{"compound": "α-cristobalite SiO2(101) with a single-silanol density of 4.9 nm⁻²", "system": "reaction O-H* + SiH2Me2 → O-SiHMe2* + H2 (first ligand exchange), 1.63 nm² surface cell", "method": "r²SCAN+rVV10", "H-H distance at the transition state (a bond that the reaction forms) [Å]": 0.90, "Si-O distance at the transition state (a bond that the reaction forms) [Å]": 2.14, "O-H distance at the transition state (a bond that the reaction breaks) [Å]": 1.37, "Si-H distance at the transition state (a bond that the reaction breaks) [Å]": 1.71, "lower bound on the transition state's imaginary frequency [cm-1]": 915}
{"compound": "otherwise clean Ge(001)-2×1", "system": "reaction H* + H* → H2(g) (recombinative desorption) at facing atoms of two dimer rows (Ge-H and Sn-H), 2.56 nm² cell", "method": "r²SCAN+rVV10", "H-H distance at the transition state (a bond that the reaction forms) [Å]": 1.21, "Ge-H distance at the transition state (a bond that the reaction breaks) [Å]": 1.77, "Sn-H distance at the transition state (a bond that the reaction breaks) [Å]": 2.00, "lower bound on the transition state's imaginary frequency [cm-1]": 1284}
{"compound": "H-covered 2×2 In0.5Ga0.5P(001) surface", "system": "reaction SiH4(g) + H* → SiH3* + H2(g) (exchange with a surface group; the molecule's H atom bonds to the surface group's H atom, and the rest of the molecule stays on the surface) at a surface P atom, one H adsorbed on each dimer, 1.28 nm² slab cell", "method": "r²SCAN+rVV10", "remark": "one random arrangement of the alloy", "H-H distance at the transition state (a bond that the reaction forms) [Å]": 1.11, "P-H distance at the transition state (a bond that the reaction breaks) [Å]": 1.61}